Calculated properties

Zn8Al15MoO32 (R-3m) / r2SCANh / ρ: 4.79 g/cm^3 / formation energy with respect to competing phases: 16 meV per atom
Ca2ScTaO6 (P21/c), (0 0 1) surface / DFT (r2SCAN) / surface energy per unit area: 1.4 J m-2